| Compound | Space group | Functional | Result |
|---|---|---|---|
| AuAsAt | P1̄ | r2SCAN + SOC | valence-band spin splitting 0.00 meV; valence-band linear Rashba/Dresselhaus spin-splitting coefficient 0.00 eV Å; spin-splitting energy ΔE (CB) 0.00 meV; k-linear conduction-band spin-splitting coefficient 0.00 eV Å |
| InSb(P₂O₇)₂ | Pna2₁ | r2SCAN meta-GGA | electron density-of-states effective mass 1.0 m_0; conduction-band effective DOS at 300 K 2.5e+19 cm^-3; splitting between the lowest and second-lowest conduction bands 0.10 eV; hole eff. mass 15 m_0; hole density-of-states effective mass 9.2 m_0; valence band effective density of states N_v at 300 K 7e+20 cm^-3 |
| Bi₂CuInSe₅ | Cmc2₁ | r2SCAN meta-GGA | E_g (r2SCAN, no SOC) 0.37 eV |
| La₂Rh₄BiAs₃ | P4̄m2 | r2SCAN meta-GGA | main component V_zz of the EFG tensor at La 5.79 ×10²¹ V/m²; La quadrupolar asymmetry parameter η_Q 0.27; size of the La NMR quadrupolar coupling C_Q 28.8 MHz; La NQR frequency ν_NQR (highest line) 6.13 MHz; main component V_zz of the EFG tensor at Bi -53.9 ×10²¹ V/m²; Bi quadrupolar asymmetry parameter η_Q 0.00 |
| La₂NICl₂ | C2/m | r2SCAN+rVV10 | I 5p electron count per atom (filled states) 5.3; mean energy of the filled iodine 5p states measured from the valence band edge -1.43 eV; Cl 3p electron count per atom (filled states) 5.3; mean energy of the filled chlorine 3p states measured from the valence band edge -3.46 eV |
| CaCrO₃ | P1̄ | r2SCAN+U | electron density-of-states effective mass 7.3 m_0; conduction-band effective DOS at 300 K 4.9e+20 cm^-3; energy of the next same-spin conduction band above the lowest conduction band 0.03 eV; hole eff. mass 3.4 m_0; hole density-of-states effective mass 4.4 m_0; valence band effective density of states N_v at 300 K 2.3e+20 cm^-3 |
| ZrRu₄Ga₃ | R3̄m | r2SCAN meta-GGA | Zr 4d electron count per atom (filled states) 2.9; DOS-weighted average of E − E_F over occupied Zr 4d states -2.83 eV; Ru 4d electron count per atom (filled states) 7.4; DOS-weighted average of E − E_F over occupied Ru 4d states -2.10 eV; Ga 4s electron count per atom (filled states) 1.0; DOS-weighted average of E − E_F over occupied Ga 4s states -7.24 eV |
| La₃Au₄Ge₄ | Immm | r2SCAN meta-GGA | formation enthalpy -0.8 eV per atom |